Calculated properties

ThLaN2I [P21/m, no. 11], at 2 GPa
functional: HISS+SOC
cell volume per atom: 24.9 A^3/atom

Ga3PSb2 [P3m1, no. 156]
functional: HISS+SOC
calculated energy gap: 0.00 eV